Computed values

1. ordered GaAs0.75Sb0.25 [C2221], point defect Se_As (site 1 of 2), 1 in 12: HLE17 theoretical E_LUMO − E_HOMO 0.000 eV
2. Cu2NiCo [R-3m], (11-20)-oriented surface, 7.4 Å film: r2SCAN magnetic moment per atom 0.57 μB/atom
3. Mg2CdSn3O6 [P1], N substituting for O (site 2 of 3), 1 in 12: optB86b-vdW theoretical largest spacing between adjacent energy levels near the Fermi level 1.054 eV, theoretical E_LUMO − E_HOMO 0.000 eV
4. titanium monotelluride [I41md], neutral point defect C_i, 36-atom cell: AM05 theoretical E_LUMO − E_HOMO 0.000 eV
5. AlAgYCa [F-43m], (110)-oriented surface, 7.7 Å film: r2SCAN γ_surf 0.94 J/m^2
6. Pb5S2I6 [C2/m], isolated sheet, 1 layer: rVV10 cleaving energy 0.35 J/m^2
7. L11 PtCu [R-3m], Sn substituting for Pt, 25% Sn: vdW-DF-cx DOS within ~0.4 eV of EF 0.329 states/eV per atom
8. Ni3Fe2Mn [P4/nmm], (100)-oriented surface, 3.5 Å film: HSE06 DOS within ~0.2 eV of EF 0.206 states/eV per atom, highest spin magnetic moment among all atomic sites 4.289 μB
9. MnMg5S6 [C2/m]: PBEsol highest spin magnetic moment among all atomic sites 4.328 μB
10. AgAuYMg [F-43m]: SevenNet-0 (machine-learned potential) formation energy per atom -0.56 eV/atom
11. La4Sb3O4 [C2], neutral point defect V_La (site 2 of 3), 33-atom cell, from the pure elements: HSE06 (remark: doubtful: it includes the strain energy of another functional's geometry) E_form 6.69 eV
12. GaPt6Ba2As [R-3m], neutral point defect V_Pt, 30-atom cell, from the pure elements: HSE06 (remark: doubtful: it includes the strain energy of another functional's geometry) E_form 0.81 eV
13. AlB2P3 [P3m1], Si substituting for B (site 4 of 4), 25% Si: MVS theoretical E_LUMO − E_HOMO 0.000 eV
14. BiPd2Sr [R-3m]: r2SCAN (remark: doubtful) DOS within ~0.4 eV of EF 0.436 states/eV per atom
15. Sn3NiPd2La3 [P31m], point defect Al_Sn, 1 in 9: PBEsol substitution energy E_sub 0.47 eV
16. SbS2, Bi substituting for S (next to 1 Sb) in a sheet, 1 in 20: LDA (remark: doubtful: the cells may differ in a second way, such as a distortion that only some of them made, so their differences needn't come from the stated change) electron affinity (EA) 4.83 eV
17. Ni2SeTe2 [P-1], (001) surface, 19.9 Å film: HSE06 WF 4.88 eV
18. Hf3S3Se2Te [R3], isolated sheet, 2 layers: r2SCAN+rVV10 ionization potential (IP) 5.70 eV
19. Sc3ZnAl3Ge2 [P31m], Ga substituting for Ge, 1 in 6: HSE06 substitution energy E_sub 0.25 eV
20. SnPb4S4Se [C2], point defect In_Sn, 1 in 5: PBEsol (remark: doubtful: it relaxed to a cell whose proportions differ from the given one's by over 8%) theoretical E_LUMO − E_HOMO 0.000 eV
21. Ga5Rh6Sc [C2/m]: r2SCAN+D3(BJ)-ATM DOS within ~0.4 eV of EF 0.355 states/eV per atom
22. Cr3Ge [Pm-3n], Ga substituting for Ge, 12.5% Ga: HSEsol DOS within ~0.4 eV of EF 0.512 states/eV per atom
23. barium zincate [Pnma], (100)-oriented surface, 14.9 Å film: r2SCAN γ_surf 1.05 J/m^2
24. Pt2Mo5Nb [P-4m2]: r2SCAN DOS within ~0.4 eV of EF 1.015 states/eV per atom